First-principles data

DFT (r2SCAN) predicts that MgZnGe$_{2}$As$_{4}$ (I$\bar{4}$) has a theoretical density of 4.70 g/cc, a decomposition energy ΔE$_{d}$ (compound minus competing phases) of 16 meV/atom and an E$_{coh}$ of 3.08 eV per atom.